Calculated properties

With transition-state theory on rev-vdW-DF2//r2SCAN+rVV10, we obtain for the reaction [C2H3O2]* + RuCp2 → C5H5* + [C2H3O2]Ru(C5H5) (RuCp2 = bis(cyclopentadienyl)ruthenium) at a full inhibitor layer of acetic acid (bound by AcOH + OH* → C2H3O2* + H2O; 0.7 per nm²) on methylated amorphous SiO2 as a model for SiOCH, with 2.8 Si–CH3 nm⁻² and 1.4 OH nm⁻² (lateral cell area 1.45 nm², under 10 Pa of gas) (remark: not checked against measurements; a higher saddle may lie on the way; from a constrained structure, not a true saddle; one patch of a glass that a learned potential made; the by-product is still bonded; the slab may have a lower form; with estimated vibrations) a log₁₀ of the net reaction rate per surface site (s⁻¹) at 150 °C, side reactions ignored of -36.1, a log₁₀ of the net reaction rate per surface site (s⁻¹) at 250 °C, side reactions ignored of -29.3 and a log₁₀ of the net reaction rate per surface site (s⁻¹) at 350 °C, side reactions ignored of -24.6.

Calculations on the reaction [C2H3O2]* + MoO2Cl2 → Cl* + [C2H3O2]MoO2Cl* at a full inhibitor layer of acetic acid (bound by AcOH + OH* → C2H3O2* + H2O; 5.4 per nm²), less one molecule per cell, on OH-terminated amorphous Al2O3 (7.2 OH nm⁻²) (lateral cell area 1.11 nm², under 10 Pa of gas) with transition-state theory on optB88-vdW//r2SCAN+rVV10 (remark: not checked against measurements; one patch of a glass that a learned potential made; the product can fall back, so it assumes a further step that takes 1 s; the reference layer relaxed to a lower form; the slab has a lower form; with estimated vibrations) yield a log₁₀ of the net reaction rate per surface site (s⁻¹) at 250 °C, side reactions ignored of -12.3, a log₁₀ of the net reaction rate per surface site (s⁻¹) at 400 °C, side reactions ignored of -12.6 and a log₁₀ of the net reaction rate per surface site (s⁻¹) at 550 °C, side reactions ignored of -12.9.

Calculations on the reaction [C5HF6O2]* + Ru(tmm)(CO)3 → [C5HF6O2]Ru(tmm)(CO)2* + CO (Ru(tmm)(CO)3 = tricarbonyl(trimethylenemethane)ruthenium) at a full inhibitor layer of hexafluoroacetylacetone (enol) (bound by Hhfac + NH2* → C5HO2F6* + NH3; 1.7 per nm²) on amorphous Si3N4 with 4.3 NH2 and 4.3 NH per nm² (1.16 nm² cell, gas at 10 Pa) with transition-state theory on rev-vdW-DF2//r2SCAN+rVV10 (remark: not checked against measurements; its edge-sharing tetrahedra may be unusually reactive; one patch of a glass that a learned potential made; the slab has a lower form; with estimated vibrations) yield a log₁₀ of the net reaction rate per surface site (s⁻¹) at 150 °C, side reactions ignored of -22.1, a log₁₀ of the net reaction rate per surface site (s⁻¹) at 250 °C, side reactions ignored of -17.9 and a log₁₀ of the net reaction rate per surface site (s⁻¹) at 350 °C, side reactions ignored of -15.0.

Calculations on the reaction C2H3O* → CH3* + CO* at a full inhibitor layer of acetic acid (bound by AcOH → C2H3O* + O* + ½ H2; 3.9 per nm²) on pristine Mo(110) (1.54 nm² periodic slab model) with transition-state theory on r2SCAN+rVV10 (remark: this method missed its lab check on layers' densities and losses; faster ways of decomposing weren't searched; the product can fall back, so it assumes a further step that takes 1 s; the products may lie far above their lowest places) yield a log₁₀ of the net reaction rate per surface site (s⁻¹) at 150 °C, side reactions ignored of -11.7, a log₁₀ of the net reaction rate per surface site (s⁻¹) at 250 °C, side reactions ignored of -9.5, a log₁₀ of the net reaction rate per surface site (s⁻¹) at 350 °C, side reactions ignored of -8.0 and a log₁₀ of the net reaction rate per surface site (s⁻¹) at 450 °C, side reactions ignored of -6.9.

With transition-state theory on r2SCAN+rVV10, we obtain for the reaction HfCp(NMe2)3 → C11H22HfN3* + H* (by C-H scission; HfCp(NMe2)3 = (cyclopentadienyl)tris(dimethylamido)hafnium) at a full inhibitor layer of trimethoxy(propyl)silane (bound by Si(nPr)(OMe)3 → SiC6H15O3* + ½ H2; 1.9 per nm²) on bare Ru(0001) (1.57 nm² cell, gas at 10 Pa) (remark: not checked against measurements; an unconfirmed saddle; assumes that the H is carried off; the inhibitors move aside, over an unknown barrier; with estimated vibrations) a log₁₀ of the net reaction rate per surface site (s⁻¹) at 150 °C, side reactions ignored of -16.6, a log₁₀ of the net reaction rate per surface site (s⁻¹) at 250 °C, side reactions ignored of -14.8 and a log₁₀ of the net reaction rate per surface site (s⁻¹) at 350 °C, side reactions ignored of -13.5.

With transition-state theory on r2SCAN+rVV10, we obtain for the reaction MoO2Cl2 → MoO2Cl* + Cl* at a full inhibitor layer of aniline (bound by aniline → C6H6N* + ½ H2; 2.0 per nm²), less one molecule per cell, on pristine W(110) (lateral cell area 1.48 nm², under 10 Pa of gas) (remark: not checked against measurements; an unconfirmed saddle; the product can fall back, so it assumes a further step that takes 1 s; with estimated vibrations) a log₁₀ of the net reaction rate per surface site (s⁻¹) at 250 °C, side reactions ignored of 4.1, a log₁₀ of the net reaction rate per surface site (s⁻¹) at 400 °C, side reactions ignored of 3.5 and a log₁₀ of the net reaction rate per surface site (s⁻¹) at 550 °C, side reactions ignored of 2.9.

Calculations on the reaction Ru(EtCp)2 → Ru(EtCp)* + EtCp* (Ru(EtCp)2 = bis(ethylcyclopentadienyl)ruthenium) on OH-terminated amorphous HfO2 (6.7 OH nm⁻²) (lateral cell area 1.19 nm², under 10 Pa of gas) with transition-state theory on HSE06-D3(BJ)//r2SCAN+rVV10 (remark: r2SCAN+rVV10 missed its lab check on sticking probabilities; crowded by its periodic images; one patch of a glass that a learned potential made; the product can fall back, so it assumes a further step that takes 1 s; the saddle may be that of another motion; with estimated vibrations) yield a log₁₀ of the net reaction rate per surface site (s⁻¹) at 150 °C, side reactions ignored of -36.7, a log₁₀ of the net reaction rate per surface site (s⁻¹) at 250 °C, side reactions ignored of -30.0, a log₁₀ of the net reaction rate per surface site (s⁻¹) at 350 °C, side reactions ignored of -26.5 and a log₁₀ of the net reaction rate per surface site (s⁻¹) at 450 °C, side reactions ignored of -24.8.

With transition-state theory on optB88-vdW//r2SCAN+rVV10, we obtain for the reaction RuCp2 → C10H9Ru* + H* (by C-H scission, with the H going to the surface's N; RuCp2 = bis(cyclopentadienyl)ruthenium) at a full inhibitor layer of acetic acid (bound by AcOH → C2H3O2* + ½ H2; 5.6 per nm²) on TiN(100) (clean surface) (lateral cell area 1.78 nm², under 10 Pa of gas) (remark: not checked against measurements; a higher saddle may lie on the way; a product has no bond to the surface, and might desorb; the product can fall back, so it assumes a further step that takes 1 s; with estimated vibrations) a log₁₀ of the net reaction rate per surface site (s⁻¹) at 150 °C, side reactions ignored of -39.1, a log₁₀ of the net reaction rate per surface site (s⁻¹) at 250 °C, side reactions ignored of -34.0 and a log₁₀ of the net reaction rate per surface site (s⁻¹) at 350 °C, side reactions ignored of -30.5.

With transition-state theory on HSE06-D3(BJ)//r2SCAN+rVV10, we obtain for the reaction MoO2Cl2 → MoO2Cl* + Cl* on OH-terminated amorphous TiO2 (4.1 OH nm⁻²) (lateral cell area 1.46 nm², under 10 Pa of gas) (remark: r2SCAN+rVV10 missed its lab check on sticking probabilities; one patch of a glass that a learned potential made; the product can fall back, so it assumes a further step that takes 1 s; with estimated vibrations) a log₁₀ of the net reaction rate per surface site (s⁻¹) at 150 °C, side reactions ignored of -3.4, a log₁₀ of the net reaction rate per surface site (s⁻¹) at 250 °C, side reactions ignored of -4.4, a log₁₀ of the net reaction rate per surface site (s⁻¹) at 350 °C, side reactions ignored of -5.9 and a log₁₀ of the net reaction rate per surface site (s⁻¹) at 450 °C, side reactions ignored of -7.0.